DFT results

compound, system, method, remark, stable charge with the Fermi level at the VBM of 4H-SiC [e], stable charge with the Fermi level at the CBM of 4H-SiC [e]
vacant O site near the interface of SiO₂ on 4H-SiC (0001) and (000-1), "in a-SiO₂ 3.1 Å from interface 1, the Si-face 4H-SiC(0001)/a-SiO₂ interface, site bound to 2 Si", TASK, one site in one model; shallow levels aren't counted, 2, 0.00